We ran hybrid DFT (HSE06) on LaPS (Pnma, no. 62) (+3% uniaxial strain along [100]) and found that its lattice constant a is 5.870 Å, its lattice constant b is 5.573 Å, its lattice constant c is 17.12 Å, its density is 4.788 g/cm³, its mean distance to the nearest neighbour is 2.654 Å and its shortest distance from S to its first shell of neighbours is 2.868 Å.
We ran rVV10 on C46H26Br6N8O12 (P-1, no. 2) (at 3 GPa) and found that its lattice constant a is 9.802 Å, its lattice constant b is 9.261 Å, its lattice constant c is 11.79 Å, its density is 2.329 g/cm³, its mean distance to the nearest neighbour is 1.222 Å and its shortest distance from N to its first shell of neighbours is 1.068 Å.